{"formula": "Ni3Fe2Mn", "sg": "Amm2", "xc": "HSE06 hybrid DFT", "DOS near EF (about ±0.2 eV) [states/eV per atom]": 0.302, "spin polarisation in the vicinity of the Fermi level [%]": -23.67, "maximum atom-resolved spin moment [Bohr magnetons]": 3.699}